DFT-PBEsol run on Zn4Se3Te (P3m1) finished: volume = 24 Å³ per atom
SevenNet-l3i5 (machine-learned potential) run on GaAlO3 (R3c), -3% uniaxial strain along [0001] finished: volume = 9 Å³ per atom